Q³ α-cristobalite SiO2(101) surface (4.9 SiOH nm⁻²), band of the Si-O stretch of OH bonded to Si (mixed with the motion of the slab's own bonds; one mode per cell) at the reacting site after the step O-HfCl3* + H2Se → O-HfCl2(SeH)* + HCl (earlier: HfCl4 binds at O-H and loses Cl as HCl), 1.6 nm² cell by HSE06-D3(BJ) (remark: such values missed their lab check in r2SCAN+rVV10; the product may have lower forms) => harmonic frequency 954 cm-1